DFT results

When a neutral nickel vacancy defect in MoPt3Ni3 (#176) (periodic cell with 28 atoms) is calculated with optPBE-vdW, the density of states within about 0.4 eV of the Fermi level is 0.985 states/eV per atom.
When V4C2PS (#187) is calculated with HSEsol, the density of states within about 0.4 eV of the Fermi level is 0.416 states/eV per atom.
We ran HSE06 hybrid DFT on neutral hydrogen at an interstitial site in Ca2Pt3AlGe4 (#115) (periodic cell with 30 atoms) and found that its density of states within about 0.4 eV of the Fermi level is 0.296 states/eV per atom.
Experimentally, NpSn3 (AuCu3 type, Pm-3m) has an ordered moment of 0.3 μB (for Np, Mössbauer resonance). When NpSn3 (#123) is calculated with rVV10, the density of states within about 0.4 eV of the Fermi level is 1.435 states/eV per atom and the largest spin moment on one atom is 3.815 μB.